First-principles data

Task: estimate the DFT-r2SCAN result for orthorhombic Tl2Sr3O6 (space group No. 55).
Answer: VB1–VB2 splitting 0.02 eV

Q: What does r2SCAN+rVV10 give for triclinic C28H37N3O9 (space group No. 1)?
A: The VB1–VB2 splitting is 0.81 eV.

Q: What does DFT-r2SCAN give for BaLaZrN3 (space group P21/m)?
A: The VB1–VB2 splitting is 0.04 eV.

Q: What does r2SCAN+rVV10 give for triclinic C26H31N3O6 (space group No. 1)?
A: The VB1–VB2 splitting is 0.21 eV.